formula  space group  case  method  result
chalcopyrite silver indium diselenide  -  Si dopant on an Ag site (SiAg), sublattice concentration 1/10  HSE06  calculated highest occupied to lowest unoccupied eigenvalue gap 0.000 eV
NiAg7  No. 69  -  PBEsol+DMFT  max. long-lived d moment (PM state) 0.402 μ_B; maximum instantaneous local moment of a d shell 0.990 μ_B; quasi-particle mass in units of the bare band mass 1.733